Calculated properties

| Compound | Symmetry | Functional | Mean Al-site bond distance (CN = 8) [Å] |
|---|---|---|---|
| HgAl2PbCl4 | C2/m | r2SCAN | 2.809 |